| compound | symmetry | theory | excess enthalpy over a mechanical mixture of P4/nmm CaCuAs and P4/nmm CaCuSb [meV atom⁻¹] |
|---|---|---|---|
| Ca4Cu4SbAs3 | I4mm | HSE06 | 13.66 |